Crystal	Case	Method	Remark	Isotropic ⁴⁵Sc hyperfine coupling constant A_iso [MHz]	Axial anisotropic part b of the scandium-45 hyperfine tensor (A∥ = a + 2b) [MHz]
m-HfO2	defect pair of a Sc-for-Hf substitution and an Y-for-Hf substitution, charge -1, spin 1/2, about C1 symmetry, nucleus: Sc with 7 O at 2.06 to 2.26 Å, part of the defect, 2.15 Å from the atom with the most spin	r2SCAN on HSE06 geometries	transition-metal guests' couplings missed their lab check; this charge is never the stable one	-14.5	0.36